First-principles data

[r2SCAN meta-GGA] orthorhombic ReNi₂ (space group #71), (0 0 1)-oriented surface, treated as non-magnetic: surface energy = 2.63 J/m2